Simulation summary

Q: What does the free ion's multiplets give for Sb5 Sm3 Zr1 (P6_3/mcm)?
A: The effective magnetic moment of the free f ion at room temperature is 1.6 Bohr magnetons.

Q: What does DFT-HSE06 give for Ca3Sc2C7 (I4/mmm)?
A: The calculated bandgap energy is 0.60 eV.

Task: estimate the r²SCAN+U result for Fe4 Li2 O11 Sr3 (Cmmm) (remark: the magnetic order is undecided).
Answer: magnetization M 0.00 μB/atom

Task: estimate the DFT-HSE06 result for anti-PbO-type CoSe.
Answer: calculated minimum vertical gap between the valence and conduction bands 1.29 eV

Task: estimate the DFT-PBE result for orthorhombic CuS.
Answer: formation energy -0.20 eV atom⁻¹
As measured, CuS (covellite, P63/mmc) has a formation enthalpy of -53.1 kJ/mol (298.15 K).

Q: What does DFT-r2SCAN give for K1 Mn1 Te2 (I-4m2)?
A: The atomic volume is 33.6 Å^3/atom.

Task: estimate the DFT-r2SCAN result for Ge1 V1 Zr1 (I4/mmm).
Answer: density ρ 7.04 g/cm3 and N(EF) 0.48 per eV per atom

Q: What does DFT-PBE give for Li1 Pd1 Sc2 (Fm-3m)?
A: The density ρ is 4.54 g/cm3, the ΔE vs. competing phases is 54 meV atom⁻¹, the cohesive energy is 3.83 eV atom⁻¹ and the N(EF) is 1.04 per eV per atom.

Q: What does DFT-r2SCAN give for Bi1 Cr2 Cu1 O6 (P1)?
A: The magnetization M is 0.40 μB/atom.

Q: What does r²SCAN+rVV10 give for U3Ni3Sb4 (I-43d)?
A: The largest atomic magnetic moment is 2.04 Bohr magnetons, the magnetization is 0.00 T and the lowest energy among non-FM spin configurations, referenced to FM is -3 meV per magnetic atom.

Q: What does r²SCAN+U give for Ba2ScUO6 (Fm-3m) (remark: the magnetic order is undecided)?
A: The largest atomic magnetic moment is 0.89 Bohr magnetons, the magnetization is 0.00 T and the lowest energy among non-FM spin configurations, referenced to FM is 0.0 meV per magnetic atom.

Task: estimate the DFT-r2SCAN result for H1 Ni12 (P-3m1).
Answer: atomic volume 9.9 Å^3/atom

Q: What does DFT-r2SCAN give for Al1 Gd1 Ge1 H1 (P3m1)?
A: The atomic volume is 16.6 Å^3/atom.

Task: estimate the DFT-r2SCAN result for B4 Pa1 V1 (Cmmm).
Answer: density ρ 8.79 g/cm3, cohesive energy 6.74 eV atom⁻¹ and N(EF) 0.38 per eV per atom

Q: What does rev-vdW-DF2 give for ordered In0.5Ga0.5I (Pmma)?
A: The reaction energy for release of solid iodine is 0.77 eV per I atom.

Q: What does DFT-r2SCAN give for Cu1 Li3 O3 (P4_2/mnm)?
A: The density ρ is 3.21 g/cm3, the ΔE vs. competing phases is 299 meV atom⁻¹ and the cohesive energy is 3.78 eV atom⁻¹.
As measured, it has a density of 3.17 g/cm³ (Li3AuO3 type, powder).

Task: estimate the DFT-r2SCAN result for Br6 Cs2 Sb1 (Fm-3m).
Answer: magnetization M 0.00 μB/atom

Q: What does r²SCAN+U give for Fe3 Ge1 O6 (C2)?
A: The magnetization M is 0.90 μB/atom.

Task: estimate the rev-vdW-DF2 result for Cl4 S1 (P3m1).
Answer: density ρ 1.50 g/cm3 and ΔE vs. competing phases 110 meV atom⁻¹

Q: What does r²SCAN0 give for KLiSO4 (P63)?
A: The formation energy is -2.09 eV atom⁻¹.

Task: estimate the DD-RSH-CAM with spin-orbit coupling result for argutite (GeO2).
Answer: calculated bandgap energy 5.24 eV
As measured, GeO2 (P42/mnm) has a band gap of 4.68 eV (rutile).

Q: What does r²SCAN+rVV10 give for Hg1 O2 Tl2 (C2/m)?
A: The formation energy is -0.64 eV atom⁻¹.

Q: What does DFT-r2SCAN give for Mg3 Pt2 Y4 (P2/m)?
A: The atomic volume is 25.3 Å^3/atom.

Q: What does DFT-r2SCAN give for Ir1 Sn1 U1 (P-62m)?
A: The atomic volume is 21.5 Å^3/atom.

Task: estimate the DFT-r2SCAN result for tetragonal BaCoS2.
Answer: formation energy -1.39 eV atom⁻¹

Task: estimate the DFT-PBE result for La4Eu3Rh4Te5 (R-3m).
Answer: atomic volume 29.9 Å^3/atom

Q: What does r²SCAN+D4 give for cinnabar (HgS) (P3_221)?
A: The formation energy is -0.25 eV atom⁻¹.
When HgS (P3221) is measured, the formation enthalpy is -58.2 kJ/mol (α (cinnabar), 298 K).

Task: estimate the r²SCAN+rVV10 result for Cu1 F6 Pt1 (P-1).
Answer: magnetization M 0.12 μB/atom

Q: What does DFT-r2SCAN give for Co4 Sn2 Y1 Zr1 (P4/mmm)?
A: The magnetization M is 0.00 μB/atom.

Task: estimate the r²SCAN+U result for Co1 O2 (I-42d).
Answer: largest atomic magnetic moment 2.80 Bohr magnetons, magnetization 0.00 T and lowest energy among non-FM spin configurations, referenced to FM -657 meV per magnetic atom

Q: What does HSEsol give for Li1 P2 Se6 Y1 (P-31c)?
A: The calculated minimum vertical gap between the valence and conduction bands is 2.62 eV and the density ρ is 4.10 g/cm3.

Q: What does DFT-r2SCAN give for Al3 Ni2 Pt1 Y3 (P-62m)?
A: The atomic volume is 18.7 Å^3/atom.